- SiO2(101) (α-cristobalite, 4.9 single silanols/nm²), band of the O-H stretch of weakly hydrogen-bonded OH bonded to Si (the lower in wavenumber of 2 such; 2 modes per cell) at the reacting site before the step O-H* + SiMe3(OEt) → O-SiMe2(OEt)* + CH4, 1.6 nm² cell: r2SCAN+rVV10 (remark: such values missed their lab check in r2SCAN+rVV10; rough for a hydrogen-bonded group) anharmonic frequency (Morse estimate) 3499 cm-1